α-cristobalite SiO2(101) with 4.9 single silanols per nm², C atom (bonded to 3 H and C; one of 6 alike) of intact adsorbed Al(OiPr)3, coverage 0.61 per nm²; HSE06 ΔSCF on r2SCAN+rVV10 geometries (remark: its lab check passed, but had no case like this); C 1s binding energy (referenced to the vacuum level of the adsorbate-free surface, calibrated to one measured line) 289.80 eV
hydroxylated (-111) face of monoclinic-phase HfO2 bearing 2.3 terminal and 2.3 bridging OH groups per square nanometer, C atom (bonded to H and 3 F) of intact adsorbed CHF3, coverage = 0.76/nm2; HSE06 ΔSCF on r2SCAN+rVV10 geometries (remark: its lab check passed, but had no case like this; less sure, as electrons probably drifted into a level that the hole pulls down); C 1s binding energy (referenced to the vacuum level of the adsorbate-free surface, calibrated to one measured line) 297.90 eV
bare Ru(0001), C atom (in C5O5W; bonded to O and W, and to 3 Ru of the surface) of reacted W(CO)6 (split into C5O5W (on Ru) and CO (on Ru)), coverage 0.99 per nm²; PBEsol ΔSCF on r2SCAN+rVV10 geometries (remark: its lab check passed, but had no case like this; other products may be lower); C 1s core-electron binding energy (CEBE) from EF on a scale anchored to one measured line 285.26 eV
(OH + H)/Si(100)-(2×1) (one pair per dimer, all OH on one side of the row), C atom (in C9H24HfN3; bonded to 3 H and N; one of 3 alike) of the adsorbed product of the step O-H* + Hf(NEtMe)4 → O-Hf(NEtMe)3* + HNEtMe, coverage = 0.85/nm2; r2SCAN ΔSCF on r2SCAN+rVV10 geometries (remark: its lab check passed, but had no case like this; the product may have lower forms); C 1s binding energy (referenced to the vacuum level of the adsorbate-free surface, calibrated to one measured line) 290.50 eV